{"compound": "a-InGaZnO4 (cooling rate 3 K/ps)", "system": "O atom (bonded to 1 In and 1 Ga; 3.28 Å from the defect) at an O vacancy (charge 0; the missing O was bonded to 1 In, 1 Ga and 2 Zn; nearest metals Ga at 1.7 Å, Zn at 1.7 Å, In at 2.6 Å, Zn at 2.8 Å and Ga at 3.7 Å)", "method": "DFT (r2SCAN)", "remark": "not checked against measurements; a learned potential made the glass; with the core hole its sign may differ", "O 1s binding energy shift in the initial-state approximation, relative to the O mean in the pristine film [eV]": -0.65, "ΔEB(O 1s, initial state) with respect to the same site in the defect-free cell [eV]": -0.05}